First-principles data

At the r²SCAN+rVV10//rev-vdW-DF2 level, CH2CO(ads) on CoSi2(111) with Si termination (remark: the same calculation in rev-vdW-DF2 missed its lab check on binding energies) shows an adsorption free energy in the harmonic approximation at 200 °C and 10 Pa of -0.62 eV, an adsorption free energy in the harmonic approximation at 300 °C and 10 Pa of -0.34 eV and an adsorption free energy in the harmonic approximation at 400 °C and 10 Pa of -0.06 eV. At the PBEsol on rescaled r²SCAN geometries level, a free-standing 0.72 nm thick (110) film of Al3Sc (Pm-3m) (5 atomic layers, both faces Al-terminated, with 4.2 Cl atoms/nm² adsorbed in an ordered layer on the top face, 300 K, current along [001]) (remark: not checked against measurements) shows a ballistic conductance per unit width at E − E_F = -0.2 eV of 5.81 G₀/nm, a ballistic conductance per unit width at E − E_F = -0.1 eV of 6.35 G₀/nm, a ballistic conductance per unit width at E − E_F = +0.1 eV of 5.82 G₀/nm and a ballistic conductance per unit width at E − E_F = +0.2 eV of 5.53 G₀/nm.